Calculations on the Mn_Ga–Ge_Ga center in wurtzite GaN (net spin 3 μB at charge +2 and 4 μB at charge +1) with r2SCAN + one-dimensional multiphonon theory with HSE06 coupling (remark: the pair isn't bound at some charges; from an extrapolated curve; other routes probably dominate; such values missed their lab check badly, and real capture can be far faster) yield a direct multiphonon capture cross-section at 300 K (electron capture at charge +2) of 4.5e-21 cm².